Simulation summary

## RbCeS2Cl [P21/m]
r²SCAN+rVV10 results
volume: 30.6 A^3/atom